Calculated properties

r2SCAN predicts that the (010) surface of K2PbSSe in P21/m (8.6 Å film) has a calculated minimum direct band gap of 2.318 eV.